Compound	Space group	System	Theory	Result	measured
YCuAs2	P4/nmm, no. 129	spin polarization neglected	DFT-r2SCAN	density 6.70 g cm⁻³; E_coh per atom 4.37 eV per atom; density of states at the Fermi energy 0.208 per eV per atom	-
TcMnAs	Pnma, no. 62	-	DFT-r2SCAN	density 8.16 g cm⁻³; E_coh per atom 4.36 eV per atom; density of states at the Fermi energy 0.372 per eV per atom	-
BePdF6	P4/n, no. 85	-	r2SCAN+rVV10	density 3.27 g cm⁻³; energy above the convex hull of competing phases 95 meV per atom; E_coh per atom 3.80 eV per atom	-
TlMnCl3	P4/mbm, no. 127	-	r2SCAN+U	density 4.81 g cm⁻³; energy above the convex hull of competing phases 11 meV per atom	TlMnCl3 (phase not stated): density 4.76 g/cm³ (immersion in toluene)
LaBiO2Te	Pnma, no. 62	-	DFT-r2SCAN	density 7.91 g cm⁻³; energy above the convex hull of competing phases 37 meV per atom; E_coh per atom 4.96 eV per atom	-
HfInB	P-3m1, no. 164	spin polarization neglected	DFT-r2SCAN	density 10.32 g cm⁻³; E_coh per atom 5.56 eV per atom; density of states at the Fermi energy 0.47 per eV per atom	-
Er3NiSi5	P-62m	-	DFT-r2SCAN	density 7.51 g cm⁻³; energy above the convex hull of competing phases 207 meV per atom; density of states at the Fermi energy 0.40 per eV per atom	-
CaZnGe	P63/mmc	-	DFT-r2SCAN	density 4.56 g cm⁻³; energy above the convex hull of competing phases -86 meV per atom; E_coh per atom 3.10 eV per atom; density of states at the Fermi energy 0.10 per eV per atom	-
Ac2NiCoO6	P4/mmm	-	r2SCAN+U	density 9.25 g cm⁻³; energy above the convex hull of competing phases 9 meV per atom; density of states at the Fermi energy 0.11 per eV per atom	-
CaV2O5	Cmcm, no. 63	-	DFT-r2SCAN	density 3.21 g cm⁻³; E_coh per atom 6.05 eV per atom	-
Y3O3BrCl2	Pmmn, no. 59	-	DFT-r2SCAN	density 4.52 g cm⁻³; energy above the convex hull of competing phases 22 meV per atom; E_coh per atom 6.11 eV per atom	-
Sr2FeAuO6	C2/m	-	r2SCAN+U	density 7.06 g cm⁻³	-
Cs2LiAuF6	P4/mmm, no. 123	-	DFT-r2SCAN	density 5.62 g cm⁻³; energy above the convex hull of competing phases 106 meV per atom; E_coh per atom 3.44 eV per atom	-
rhombohedral MoB2	-	-	DFT-r2SCAN	density 7.14 g cm⁻³; E_coh per atom 6.45 eV per atom; density of states at the Fermi energy 0.304 per eV per atom	density 7.12 g/cm³ (rhomb); MoB2 (phase not stated): cohesive energy 446.1 kcal/mol (derived from the formation enthalpy)
CsSrCl3	R-3	-	r2SCAN+rVV10	density 2.86 g cm⁻³; E_coh per atom 3.98 eV per atom	-
double perovskite Ca2FeWO6	-	-	r2SCAN+U	density 5.85 g cm⁻³; energy above the convex hull of competing phases -17 meV per atom	-
Fe2V4O13	P-1	-	r2SCAN+U	density 2.47 g cm⁻³	Fe2V4O13 (phase not stated): density 3.12 g/cm³ (crystalline phase)
Ca3CoRhO6	C2/c	-	r2SCAN+U	density 4.81 g cm⁻³; energy above the convex hull of competing phases 20 meV per atom	-
Cs2WNF5	I4mm, no. 107	-	DFT-r2SCAN	density 4.68 g cm⁻³; E_coh per atom 4.66 eV per atom	-
MnNb4N5	R-3m, no. 166	-	DFT-r2SCAN	density 7.84 g cm⁻³; energy above the convex hull of competing phases 11 meV per atom; E_coh per atom 6.47 eV per atom; density of states at the Fermi energy 0.15 per eV per atom	-
NiMnAc2O6	R-3, no. 148	-	PBE+U	density 8.77 g cm⁻³	-
In6Ge2OsO8	Fm-3m, no. 225	-	DFT-PBE	density 7.04 g cm⁻³; E_coh per atom 4.35 eV per atom; density of states at the Fermi energy 0.04 per eV per atom	-
gillespite (BaFeSi4O10)	-	-	r2SCAN+U	density 3.35 g cm⁻³; energy above the convex hull of competing phases -1 meV per atom	density 3.402 g/cm³ (gillespite)
VOF	Pmn21, no. 31	-	DFT-PBE	density 4.27 g cm⁻³; energy above the convex hull of competing phases -11 meV per atom; E_coh per atom 5.77 eV per atom; density of states at the Fermi energy 0.35 per eV per atom	VOF (rutile, P42/mnm): density 4.41 g/cm³ (X-ray density, X-ray cell)